Crystal; Symmetry; Theory; Result
La2Pt3AgZn4; P-4m2; r2SCAN; density of states at the Fermi level with spin-orbit coupling 0.55 per eV per atom
Ca₃LaPt₄; P4/mmm; r2SCAN; "real part of the relative permittivity at 633 nm -10; Im(ε) at 633 nm 19"